Calculations on the Sc–Sc complex (Sc_Hf–Sc_Hf) in ordered Hf0.5Zr0.5O2 (space group No. 7) (polar orthorhombic phase, Hf and Zr in alternate (001) planes, charge 0, atom: Sc with 7 O at 2.10 to 2.37 Å, part of the defect) with r2SCAN meta-GGA yield a Bader charge of Sc (ground state) of 2.11 e.